crystal & system & method & remark & energy of the crystal that it was cut from relative to the bulk α (corundum, R-3c) phase [meV per cation] \\
\hline
freestanding Al$_2$O$_3$ thin film with ($\bar{2}$01) surfaces and 4 cation layers derived from the bulk θ structure (C2/m) & hkl relative to a 11.8 Å × 2.9 Å × 5.6 Å cell, unpassivated & r2SCAN+rVV10 & not checked against measurements & 76.9 \\